HSE06 on r2SCAN geometries predicts that Mo substituting for Si at the C-core basal-plane 30° Shockley partial in CSi [P63mc, hexagonal] (4H polytype, Burgers vector 1/3⟨1-100⟩, line along ⟨11-20⟩, glide plane (0001), core structure: glide set, with its core atoms paired along the line, one defect per 12.3 Å of line) (remark: the same calculation in r2SCAN missed its lab check in Si) has a binding energy to the dislocation (positive if they attract, Fermi level 0.46 eV above the valence band) of 0.75 eV and a binding energy to the dislocation (positive if they attract, Fermi level 2.39 eV above the valence band) of 1.46 eV.
HSE06 on r2SCAN geometries predicts that C interstitial at the 30° Shockley partial dislocation in Ge [Fd-3m, cubic] (Burgers vector 1/6⟨112⟩, line along ⟨110⟩, glide plane (111), core structure: glide set, with its core atoms paired along the line, one defect per 16.1 Å of line) (remark: the same calculation in r2SCAN missed its lab check in Si; an electronic state is unsure) has a binding energy to the dislocation (positive if they attract, Fermi level 0.11 eV above the valence band) of 1.43 eV and a binding energy to the dislocation (positive if they attract, Fermi level 0.61 eV above the valence band) of 1.92 eV.
r²SCAN predicts that Ni_Ga substitutional defect at a 30° Shockley partial with Ga core in GaP [F-43m, cubic] (Burgers vector 1/6⟨112⟩, line along ⟨110⟩, glide plane (111), core structure: glide set, with its core atoms paired along the line, one defect per 15.4 Å of line) (remark: this method missed its lab check in Si) has a binding energy to the dislocation (positive if they attract, Fermi level 0.42 eV above the valence band) of 0.92 eV and a binding energy to the dislocation (positive if they attract, Fermi level 1.47 eV above the valence band) of -0.16 eV.
r²SCAN predicts that interstitial helium atom at a pure-edge Lomer dislocation in Si [Fd-3m, cubic] (Burgers vector 1/2⟨110⟩, line along ⟨110⟩, glide plane (001), core structure: 5/7 ring, one defect per 15.4 Å of line) (remark: this method missed its lab check; the crystal between the cell's cores is strongly sheared) has a binding energy to the dislocation (positive if they attract, Fermi level 0.21 eV above the valence band) of 0.70 eV and a binding energy to the dislocation (positive if they attract, Fermi level 0.54 eV above the valence band) of 0.70 eV.